Computed values

Within TASK, V_O near the a-Al$_2$O$_3$/a-InGaZn$_4$O$_7$ interface (3.0 Å into the amorphous Al2O3 from interface 1, at a site bonded to 3 Al) (remark: one site in one model; one charge is only metastable; the defect moves or rebonds away from this site; includes a wider rearrangement of the stack; not converged with the cell's size; a lower structure may be missing; the same calculation in HSE06 missed its lab check) is found to have a (+2/+1) charge transition level above the a-InGaZn$_4$O$_7$ VBM of 4.25 eV.
an O vacancy with added H near the interface of amorphous HfO2 on amorphous InGaZn4O7 (1.0 Å into the amorphous HfO2 from interface 1) was studied in TASK (remark: one site in one model; the passivant doesn't stay bonded at the defect; includes a wider rearrangement of the stack; its depth differs with its charge; the same calculation in HSE06 missed its lab check), where its (+3/+1) charge transition level above the a-InGaZn$_4$O$_7$ VBM equals 1.97 eV.